transition-state theory on r2SCAN+rVV10 gives the reaction OMe* + aniline → NHPh* + MeOH on α-cristobalite SiO2(101) with 4.9 OCH3 per nm² (1.63 nm² cell, gas at 10 Pa) (remark: this method missed its lab check on sticking probabilities) an E_a(from adsorbed state, 250 °C) in the Arrhenius rate law of 1.84 eV, a log10 of the first-order pre-exponential factor for reaction of the adsorbed species in s⁻¹ at 250 °C of 10.5, a log10 of the rate constant from the adsorbed state in s⁻¹ at 250 °C of -7.2, a log10 of the backward rate constant (s⁻¹) at 250 °C of -2.1 and a log10 of the reactive sticking coefficient at 250 °C of -19.1.